DFT results

DFT (PBEsol) run on Cd3Zn2STe4 [Cm] finished: electron band mass = 0.07 m_e
DFT (r2SCAN) run on Ti2N2O [I4/mmm] (remark: doubtful) finished: electron band mass = 0.32 m_e
optB86b-vdW run on In2GaAl2N5 [I-4m2] finished: electron band mass = 0.14 m_e
r2SCAN+rVV10 run on BeHg2Zn2Se5 [I-4m2] finished: electron band mass = 0.09 m_e